We ran DFT (r2SCAN) on cubic KSi [P-43n] and found that its mean Bader atomic volume of potassium is 24.5 Å^3 and its mean Bader atomic volume of silicon is 38.3 Å^3.
We ran DFT (r2SCAN) on LiAg3Np2S6 [C2/m] and found that its average Bader charge of Li is 0.91 e, its average Bader charge of Ag is 0.49 e, its average Bader charge of Np is 2.01 e and its average Bader charge of S is -1.07 e.
When orthorhombic MoRh<sub>2</sub>Cu [Pmmn] is calculated with DFT (r2SCAN), the 450 nm reflectance is 64 %, the 550 nm reflectance is 63 %, the 633 nm reflectance is 62 % and the 650 nm reflectance is 62 %.
When monoclinic Mg<sub>2</sub>AgGaAl [P2<sub>1</sub>/m] is calculated with DFT (r2SCAN), the ρλ along the worst axis is 24.1 ×10⁻¹⁶ Ω m².